Computed values

Q: What does HSE06 hybrid DFT give for the point defect Ta_i in diamond-cubic germanium?
A: The r_min(Ta–Ge), charge state q = +2 is 2.50 Å, the r_min(Ta–Ge), charge state q = +1 is 2.49 Å and the r_min(Ta–Ge), charge state q = 0 is 2.49 Å.